DFT results

Compound  Space group  Case  Functional  Remark  Result
VMnFe4  F-43m  on the lattice of VMoFe4  optB88-vdW  doubtful  magnetic moment 1.71 μB/atom
Bi2Sb4SeTe8  P3m1  -  PET-OMat-S+D3(BJ) (machine-learned potential)  -  atomic volume 31.9 A^3/atom
tetragonal SrAg2AuGa4  I4/mmm  uniaxial [001] strain of +1.2%  r2SCAN  doubtful  strain energy 0.097 meV atom⁻¹
orthorhombic CrAl2  Pnma  AFM, alternating (010) planes  r2SCAN  -  magnetic moment 0.00 μB/atom